{"formula": "MoO2Cl2* on Mo3Si(110) (Si-terminated) with 16.3 O per nm² pre-adsorbed", "case": "supercell area of 1.35 nm²", "xc": "RPBE//rev-vdW-DF2", "remark": "the same calculation in rev-vdW-DF2 missed its lab check on clean surfaces; the surface itself rearranges; the layer rearranges into a higher form than its reference, and a lower one may exist; an adsorbed state may be short-lived; it may split as it lands; the layer has a lower arrangement that the search missed; the search may have missed a lower arrangement of the layer; may include a further rebuilding of the surface", "ΔE_ads (negative for stable adsorption) [eV]": -1.60}